First-principles data

With rev-vdW-DF2, we obtain for the reaction Rh(hfac)(CO)* → Rh(hfac)* + CO* on Rh(211) (hfac: hexafluoroacetylacetonate) a transition-state Rh–C bond length for the bond being broken of 2.41 Å, a magnitude of the TS imaginary frequency with the slab atoms held fixed of 171 cm-1, a net charge on the adsorbate at the saddle point (Bader partitioning) of -0.81 e and a zero-point vibrational energy correction to the forward reaction barrier of -0.01 eV.